Simulation summary

NaCl-type ErS(001), 10.9 Å thick
functional: GGA-PBEsol
remark: not the ground state; doubtful: the cells may be in different spin or electronic states, so their differences needn't come from the stated change
surface energy: 0.61 J/m²

Al₄Ge₂La₂Ni(101) in I4/mmm, 16.6 Å thick
functional: vdW-DF3-opt1
remark: doubtful: it includes the strain energy of another functional's geometry
surface energy: 1.28 J/m²

Ga2GeBi in I-42d, (110) surface, 10.6 Å film
functional: GGA-PBEsol
surface energy: 0.53 J/m²

Ge₃Ti₂Zn(010) in Amm2, 3.7 Å thick
functional: r²SCAN
surface energy: 1.62 J/m²

Ca₃Mg₄(101) in I4/mmm, 3.7 Å thick
functional: GGA-PBEsol
surface energy: 0.67 J/m²

N₃U₂(0001) in P-3m1, 17.0 Å thick
functional: PET-OMat-S (machine-learned potential)
surface energy: 1.07 J/m²

SrMg4Ga2 in Cmmm, (100) surface, 11.3 Å film
functional: HISS
remark: doubtful: it includes the strain energy of another functional's geometry
surface energy: 0.91 J/m²

Ba₂S₃Sr(100) in Immm, 11.0 Å thick
functional: HSEsol+SOC
remark: doubtful: it includes the strain energy of another functional's geometry
surface energy: 0.80 J/m²

Ca₃InO(11-20) in P6₃/mmc, 6.8 Å thick
functional: GGA-PBEsol
surface energy: 0.90 J/m²

MnO₈Sb₂V(010) in Cmmm, 9.8 Å thick
functional: GGA-PBEsol
surface energy: 0.64 J/m²

VRu2Zn in Fm-3m, (110) surface, 8.4 Å film
functional: GGA-PBEsol
surface energy: 2.47 J/m²

pilsenite (Bi₄Te₃), (11-20)-oriented surface, 11.2 Å thick
functional: r²SCAN
remark: doubtful: it includes the strain energy of another functional's geometry
surface energy: 0.47 J/m²

SrPt2Si in P6222, (11-20) surface, 10.3 Å film
functional: GGA-PBEsol
surface energy: 1.45 J/m²

Ca3AuSn3Ge2 in P-62m, (10-10) surface, 19.6 Å film
functional: HISS
remark: doubtful: it includes the strain energy of another functional's geometry
surface energy: 0.54 J/m²

Au₂CuSc₃(110) in P4/mmm, 9.4 Å thick
functional: r²SCAN
surface energy: 1.28 J/m²

MgTi3O6 in R-3, (11-20) surface, 5.2 Å film
functional: GGA-PBEsol
surface energy: 1.30 J/m²